the beta-SbO2 (001) surface (9.1 Å thin film) was studied in DFT (PBEsol), where its work function equals 5.41 eV.
the hexagonal Sr2PdCuAs2 (11-20) surface (space group P-6m2, No. 187) (8.4 Å thin film) was studied in HSEsol, where its work function equals 3.85 eV.
the tetragonal PtIn5 (110) surface (space group I4/mcm, No. 140) (10.5 Å thin film) was studied in r2SCAN meta-GGA, where its work function equals 4.09 eV.
Within HSE06 hybrid DFT, the monoclinic Zr2CoGa (010) surface (space group P2_1/m, No. 11) (7.5 Å thin film) is found to have a work function of 3.89 eV.